Q: What does PBEsol give for the (100) facet of Ru2CoAl3 (Cmmm, No. 65) (8.3 Å thick)?
A: The WF is 4.82 eV.

Q: What does r2SCAN give for a thin film exposing the (100) face of WIr (~11 Å thick, outermost Ir replaced by Rh)?
A: The WF is 4.85 eV.

Task: estimate the PBEsol result for the (11-20) facet of CoFe (R-3m, No. 166) (7.4 Å thick).
Answer: WF 4.21 eV

Q: What does PBEsol give for the (100) facet of β-Bi2Pd (6.7 Å thick)?
A: The WF is 4.27 eV.

Task: estimate the r2SCAN+D3(BJ)-ATM result for the (110) surface of MoRu (Pm-3m) (6.6 Å film) (remark: doubtful).
Answer: WF 4.71 eV

Q: What does PBEsol give for the (10-10) facet of tungsten mononitride (P6_3mc, No. 186) (7.5 Å thick)?
A: The WF is 4.42 eV.
Experiment gives WN (phase not stated) a work function of 5 eV.

Q: What does PBEsol give for a thin film exposing the (111) face of gold (around 7 Å in thickness)?
A: The WF is 5.23 eV.

Q: What does PBEsol give for the (001) surface of Ti7C2N5 (C2/m) (13.2 Å film)?
A: The WF is 3.05 eV.

Q: What does PBE give for the (11-20) surface of HfMoN2 (P-6m2) (7.4 Å film)?
A: The WF is 3.98 eV.

Task: estimate the vdW-DF2 result for the (001) facet of CoNiAl2 (P2_1, No. 4) (9.1 Å thick).
Answer: WF 4.35 eV

Task: estimate the PBEsol result for the (110) surface of LiMgPdHg (F-43m) (4.6 Å film).
Answer: WF 3.78 eV

Task: estimate the vdW-DF2 result for the (11-20) facet of CoPdNi (P3m1, No. 156) (6.5 Å thick).
Answer: WF 4.52 eV

Task: estimate the r2SCAN result for the (100) facet of Pd2GeSi (Pmn2_1, No. 31) (3.5 Å thick).
Answer: WF 4.80 eV

Q: What does PBEsol give for the (010) facet of TaNbAsP (Imm2, No. 44) (6.9 Å thick)?
A: The WF is 4.79 eV.

Q: What does PBE give for the (110) facet of zinc blende boron arsenide (5.1 Å thick)?
A: The WF is 5.50 eV.

Q: What does PBE give for the (10-10) facet of molybdenum mononitride (P6_3/mmc, No. 194) (7.4 Å thick)?
A: The WF is 4.71 eV.
Experimentally, MoN (phase not stated) has a work function of 5.33 eV (capacitor top electrode material).

Q: What does PBE give for the (100) facet of Sn6Ge3PbSi2 (C2, No. 5) (19.9 Å thick)?
A: The WF is 4.44 eV.

Q: What does PBE+D3(BJ) give for a two-dimensional (2D) nanosheet of Hf2VS4Se2 (Cm, No. 8) (thickness 1 layer) (remark: doubtful)?
A: The WF is 5.74 eV.

Task: estimate the PBE result for the (10-10) facet of ZrVC2 (R-3m, No. 166) (5.4 Å thick).
Answer: WF 3.52 eV

Task: estimate the rev-vdW-DF2 result for a thin film exposing the (001) face of vanadium carbide (~8 Å thick, outermost V replaced by Zr).
Answer: WF 4.61 eV

Task: estimate the LDA result for the (11-20) facet of ScCoTeSe (P3m1, No. 156) (3.7 Å thick).
Answer: WF 4.69 eV

Q: What does WC give for the S_Ta× defect in a sheet of tantalum disulfide (36-atom supercell)?
A: The WF is 5.90 eV.

Q: What does PBE give for the (010) facet of FeNiB2 (Amm2, No. 38) (4.4 Å thick)?
A: The WF is 4.70 eV.

Q: What does PBE give for a thin film exposing the (010) face of titanium monosilicide (~9 Å thick, outermost Si replaced by Al)?
A: The WF is 4.21 eV.